Computed values

amorphous mixed oxide of indium, gallium and zinc in the atomic proportions 5:1:6, Ga atom (neighbours O at 1.81, 1.82 and 1.84 Å; H at 1.67 Å; nearest metal In at 3.12 Å; 1.66 Å from the defect) at an O vacancy holding two H (charge +2; as one H on metal and a hydroxyl; the missing O was bonded to 2 In and 1 Ga; nearest metals Ga at 1.7 Å, In at 2.1 Å, Zn at 3.2 Å, In at 3.3 Å and Zn at 3.4 Å); HSE06 on r²SCAN geometries (remark: such values missed their lab check; a learned potential made the glass); ⁷¹Ga quadrupolar coupling constant C_Q 17.7 MHz; electric-field-gradient (EFG) asymmetry η 0.64
amorphous-phase InGaZnO₄, Ga atom (bonded to 4 O; 2.59 Å from the defect) at interstitial H (charge -1; as H on metal; nearest metals In at 1.9 Å, In at 2.2 Å, Ga at 2.6 Å, Ga at 2.6 Å and Zn at 2.8 Å); r2SCAN meta-GGA (remark: such values missed their lab check; a learned potential made the glass; usually not the lowest form at this charge); ⁷¹Ga quadrupolar coupling constant C_Q -10.1 MHz; electric-field-gradient (EFG) asymmetry η 0.54
amorphous In-Ga-Zn oxide (In:Ga:Zn = 4:2:3), Ga atom (bonded to 4 O at 1.79 to 1.88 Å), defect-free, quenched sample 2; HSE06 on r²SCAN geometries (remark: such values missed their lab check; a learned potential made the glass); ⁷¹Ga quadrupolar coupling constant C_Q -19.8 MHz
Ga-Zn-O in the amorphous phase (Ga:Zn at. ratio 1:2), Ga atom (bonded to 4 O; 3.62 Å from the defect) at an O vacancy holding one H (charge +1; as H on metal; the missing O was bonded to 2 Ga and 2 Zn; nearest metals Ga at 1.7 Å, Zn at 2.5 Å, Zn at 2.7 Å, Zn at 3.4 Å and Ga at 3.6 Å); LAK on r²SCAN geometries (remark: such values missed their lab check; a learned potential made the glass; includes a lasting rearrangement of the glass); ⁷¹Ga quadrupolar coupling constant C_Q -8.8 MHz
amorphous In-Ga-Zn oxide (In:Ga:Zn = 1:3:2), Ga atom (bonded to 4 O at 1.83 to 1.87 Å), defect-free, quenched sample 7; LAK on r²SCAN geometries (remark: such values missed their lab check; a learned potential made the glass); ⁷¹Ga quadrupolar coupling constant C_Q -8.6 MHz
amorphous-phase Ga₂O₃, Ga atom (bonded to 4 O at 1.77 to 2.00 Å), non-defective cell, melt-quench realization 1; r2SCAN meta-GGA (remark: such values missed their lab check; a learned potential made the glass; the sign means little, as η is near 1); ⁷¹Ga quadrupolar coupling constant C_Q 30.0 MHz; electric-field-gradient (EFG) asymmetry η 0.93
amorphous mixed oxide of indium, gallium and zinc in the atomic proportions 2:1:1, Ga atom (bonded to 4 O; 3.99 Å from the defect) at an O vacancy holding one H (charge +1; as H on metal; the missing O was bonded to 3 In and 1 Zn; nearest metals In at 1.9 Å, In at 2.2 Å, In at 2.3 Å, Ga at 3.5 Å and Zn at 3.5 Å); HSE06 on r²SCAN geometries (remark: such values missed their lab check; a learned potential made the glass; includes a lasting rearrangement of the glass); ⁷¹Ga quadrupolar coupling constant C_Q 18.5 MHz
amorphous In-Ga-Zn oxide (In:Ga:Zn = 3:1:2), Ga atom (bonded to 4 O; 3.05 Å from the defect) at interstitial H (charge -1; as H on metal; nearest metals In at 1.7 Å, Ga at 1.9 Å, Zn at 2.9 Å, Ga at 3.0 Å and Ga at 3.2 Å); r2SCAN meta-GGA (remark: such values missed their lab check; a learned potential made the glass; usually not the lowest form at this charge); ⁷¹Ga quadrupolar coupling constant C_Q 13.4 MHz; electric-field-gradient (EFG) asymmetry η 0.46